hafnium silicon selenide(100) slab [P4/nmm], 7.2 Å thick | revTPSS (remark: doubtful: it includes the strain energy of another functional's geometry) | surface energy: 1.68 J m⁻²
ZnSiN2 [P3m1], (11-20) surface, 7.6 Å film | MACE-MPA-0 (machine-learned potential) | surface energy: 1.01 J m⁻²
L12 Fe3Pd(111) slab, 8.6 Å thick | PET-OMat-S (machine-learned potential) | surface energy: 1.85 J m⁻²
MnFeB8(110) slab [P2/m], 7.5 Å thick | SevenNet-0 (machine-learned potential) | surface energy: 1.71 J m⁻²
B2 CoTi [Pm-3m], (110) surface, 4.2 Å film | r2SCAN (remark: doubtful: it includes the strain energy of another functional's geometry) | surface energy: 2.22 J m⁻²
CaF2 [Fm-3m], (111) surface, 6.4 Å film | PET-MAD-S 1.6 (machine-learned potential) | surface energy: 0.50 J m⁻² [experiment: surface energy = 0.45 J/m² ((111) face, 298 K)]
WGeSi(110) slab [I4mm], 13.9 Å thick | r²SCAN+D3(BJ)-ATM | surface energy: 2.42 J m⁻²
ordered Nb0.5Ta0.5C(110) slab [P4/mmm], 4.5 Å thick | PBE | surface energy: 1.67 J m⁻²
MgAlB4(100) slab [Immm], 7.6 Å thick | PET-OMat-S (machine-learned potential) | surface energy: 2.42 J m⁻²
CuAl4 [I4/m], (001) surface, 5.9 Å film | MACE-MPA-0 (machine-learned potential) | surface energy: 0.85 J m⁻²
KSn2AsBr2 [P-6m2], (11-20) surface, 8.3 Å film | PBE (remark: doubtful: it includes the strain energy of another functional's geometry) | surface energy: 0.18 J m⁻²
WC-type niobium nitride(11-20) slab, 4.4 Å thick | PW91 (remark: doubtful: it includes the strain energy of another functional's geometry) | surface energy: 2.90 J m⁻²
TiVSi4(010) slab [Amm2], 5.2 Å thick | PET-OMat-S (machine-learned potential) | surface energy: 1.92 J m⁻²
W2Mo5 [C2/m], (110) surface, 13.0 Å film | PBE | surface energy: 3.08 J m⁻²
GaAlP2 [R3m], (11-20) surface, 11.7 Å film | WC (remark: doubtful: it includes the strain energy of another functional's geometry) | surface energy: 0.98 J m⁻²
fluorite-type lutetium dihydride(110) slab, 3.5 Å thick | r2SCAN (remark: doubtful: it includes the strain energy of another functional's geometry) | surface energy: 1.27 J m⁻²